## BP(110) (F-43m)/Si(100) (Fd-3m) heterostructure, coincidence cell 3
r²SCAN+rVV10 with HSE06 band edges results
valence offset (film less substrate): -0.633 eV
conduction offset (film less substrate): 0.202 eV

## BiBrTe on PtSe2
r²SCAN+rVV10 with HSE06 band edges results
remark: this method failed a lab check: barrier for holes
hole barrier from the lower sheet into the upper: 0.144 eV

## Ge4As2Te7(0001) (R-3m)/Rb2Te(111) (Fm-3m) heterostructure
r²SCAN+rVV10 with HSE06 band edges results
valence offset (film less substrate): 0.248 eV

## TiO2(112) (I4_1/amd) deposited on As2Te3(001) (C2/m)
r²SCAN+rVV10 results
work of separation: 0.243 J/m²
shortest distance across: 2.89 Å
interface dipole: 0.547 eV

## kappa-phase Hf9W4B
PBEsol results
volume: 18.8 Å³/atom

## MgAu(100) (Pm-3m) deposited on InGaZnO4(11-20) (R3m)
r²SCAN+rVV10 with HSE06 band edges results
remark: this method failed a lab check: a barrier's change between two metals on one substrate
electron barrier: -0.218 eV
hole barrier: 3.20 eV

## CaF2 (Pnma)
r²SCAN+rVV10 results
energy of formation: -4.26 eV/atom
lab value: CaF2 (Fm-3m): formation enthalpy = -1228 kJ/mol (298 K)

## P63/mmc Ru(0001) on R-3m RbHoS2(0001)
r²SCAN+rVV10 with HSE06 band edges results
remark: this method failed a lab check: a barrier's change between two metals on one substrate; 4f levels left out
electron barrier: 2.89 eV
hole barrier: 0.267 eV

## Yb(110) (Fm-3m) deposited on InSb(110) (F-43m)
r²SCAN+rVV10 with HSE06 band edges results
remark: this method failed a lab check: a barrier's change between two metals on one substrate
electron barrier: -0.194 eV
hole barrier: 0.283 eV

## Sr3As4(010) (Fdd2)/SrTiO3(110) (Pm-3m) heterostructure
r²SCAN+rVV10 with HSE06 band edges results
valence offset (film less substrate): 3.00 eV
conduction offset (film less substrate): 0.798 eV

## Nb3S4(11-20) (P6_3/m) deposited on ScAl3C3(10-10) (P6_3/mmc)
r²SCAN+rVV10 results
remark: this method failed a lab check: work of separation
work of separation: 1.71 J/m²

## Fm-3m Pt(111) on I4/mmm NbPd3(112)
r²SCAN+rVV10 results
work of separation: 4.85 J/m²
shortest distance across: 2.63 Å
contact potential: 0.917 eV

## YSi2(10-10) (P6/mmm) deposited on BaSiO3(001) (P2_12_12_1)
r²SCAN+rVV10 results
remark: this method failed a lab check: work of separation
work of separation: 0.602 J/m²

## alpha-Ga4GeO8
r²SCAN results
net moment: 0.00 μB/atom

## GeS(001) (Pnma) deposited on SiO2(001) (I-42d), coincidence cell 2
r²SCAN+rVV10 results
work of separation: 1.22 J/m²
shortest distance across: 1.86 Å
interface dipole: -2.75 eV

## Cd on AlP(110)
r²SCAN with HSE06 band edges results
remark: this method failed a lab check: a barrier's change between two contacts on one III–V crystal; this method failed a lab check: a barrier's change between two nitrides or other such compounds on Si or Ge
electron barrier: 0.840 eV
hole barrier: 1.42 eV